DFT results

Q: What does r2SCAN give for the (101) face of SrMg$_{4}$Pd [#51]?
A: The work function is 3.04 eV.

Task: estimate the r2SCAN result for Nb$_{4}$GaC$_{2}$ [#194].
Answer: K$_{0}$ 209 GPa

Task: estimate the r2SCAN result for the (100) face of ThRhCd$_{2}$ [#63].
Answer: surface energy per unit area 1.20 J/m²

Task: estimate the HSE06 result for BaSrCoN$_{2}$ [#12] (temperature: 300).
Answer: 4-phonon scattering normalised by total scattering for heat-transporting modes at room temperature (phonon Boltzmann equation, HSE06 hybrid DFT) 11.7 % and MFP below which phonons contribute 50% of κ$_{lat}$ at room temperature (HSE06, BTE) 6.3 nm

Task: estimate the DD-r²SCANH with spin-orbit coupling result for Sn$_{4}$TeS$_{3}$ [#2].
Answer: calculated band gap E$_{g}$ 0.97 eV

Q: What does Ziman's formula (on r²SCAN's electron-phonon coupling, with PBEsol's spin-orbit correction) give for Zr$_{5}$CuSb$_{3}$ [#193]?
A: The temperature coefficient of the phonon-limited resistivity at room temperature (r2SCAN, with any spin-orbit correction) is 0.358 % per K.

Q: What does r²SCAN+rVV10 give for the (01-14) face of Cd$_{3}$Te$_{2}$S [#156]?
A: The surface energy per unit area is 0.37 J/m².

Q: What does r²SCAN+rVV10 give for NaMnCl$_{4}$ [#13]?
A: The magnetic moment per atom is 0.00 μ_B/atom.

Q: What does anisotropic Eliashberg theory in PBEsol give for In$_{3}$S$_{4}$ [#227]?
A: The anisotropic Eliashberg T$_{c}$ is 10.1 K.

Task: estimate the HSE06 result for Bi$_{2}$O$_{2}$(SO$_{4}$) [#15].
Answer: calculated band gap E$_{g}$ 4.12 eV

Q: What does r2SCAN give for Sc$_{3}$GaO$_{6}$ [#36]?
A: The κ$_{ph}$,a (300 K, r2SCAN BTE) is 4.57 W m-1 K-1, the lattice thermal conductivity along the b axis at room temperature (BTE, r2SCAN) is 3.27 W m-1 K-1, the c-axis lattice thermal conductivity at room temperature from the Boltzmann transport equation with r2SCAN is 5.59 W m-1 K-1, the phonon mean free path at 50% cumulative lattice thermal conductivity at room temperature (BTE, r2SCAN) is 20.6 nm, the isotopically pure average lattice thermal conductivity at room temperature (r2SCAN, BTE) is 4.48 W m-1 K-1 and the r2SCAN BTE 4ph share of heat-carrying phonon scattering at room temperature is 6.5 %.

Task: estimate the r2SCAN result for ZrSn$_{2}$O$_{6}$ [#162].
Answer: density 6.41 g/cm3, ΔE vs. competing phases 99 meV per atom and cohesive energy E$_{c}$ 5.64 eV atom⁻¹